InGaNSb [R3m, No. 160], -0.8% uniaxial deformation along [0001] by PBEsol => average transverse strain 0.233 %
PdAu [R-3m, No. 166], -1.2% uniaxial deformation along [1-100] by PBE => average transverse strain 0.480 %
ScBi2FeO6 [R3], +1.5% uniaxial strain along [0001] by PBEsol (remark: not the ground state) => average transverse strain -0.248 %
RhCo3 [P-6m2, No. 187], +3.6% uniaxial deformation along [0001] by PBEsol => average transverse strain -0.724 %
rutile SnO2 [P42/mnm], +1.5% uniaxial strain along [001] by PBE => average transverse strain -0.541 %
LiFe6Ge3Si [R3m, No. 160], -3.6% uniaxial deformation along [0001] by PBE => average transverse strain 0.783 %
CaCu2O2 [I41/amd, No. 141], +0.8% uniaxial deformation along [110] by r2SCAN => average transverse strain -0.221 %
Hf5CN4 [I4/mmm, No. 139], -1.5% uniaxial deformation along [110] by PBE => average transverse strain 0.245 %